bare Mo(110), reaction MoCl5 → MoCl4* + Cl* at a full inhibitor layer of butylphosphonic acid (bound by BuPO3H2 → PC4H10O3* + ½ H2; 5.9 per nm²), less one molecule per cell,, 1.54 nm² cell
functional: r²SCAN+rVV10
remark: an unconfirmed saddle; the inhibitors move aside, over an unknown barrier; the reference layer relaxed to a lower form
reacting Mo-Cl distance at the transition state (shorter of two): 4.19 Å
reacting Mo-Cl distance at the transition state (longer of two): 5.41 Å

clean TiN(100), reaction MoCl5 → MoCl4* + Cl* at a full inhibitor layer of butanethiol (bound by BuSH → C4H9S* + ½ H2; 5.6 per nm²), less one molecule per cell,, 1.78 nm² cell
functional: r²SCAN+rVV10
remark: other bonds change too; the inhibitors move aside, over an unknown barrier; the reference layer relaxed to a lower form
reacting Mo-Cl distance at the transition state: 3.43 Å
reacting Cl-Ti distance at the transition state: 2.32 Å

clean W(110) surface, reaction MoCl5 → MoCl4* + Cl* at a full inhibitor layer of benzaldehyde (bound by benzaldehyde → C7H5O* + ½ H2; 2.0 per nm²), less one molecule per cell,, 1.48 nm² cell
functional: r²SCAN+rVV10
reacting Mo-Cl distance at the transition state: 3.01 Å
reacting Mo-W distance at the transition state: 3.05 Å
reacting Cl-W distance at the transition state: 2.43 Å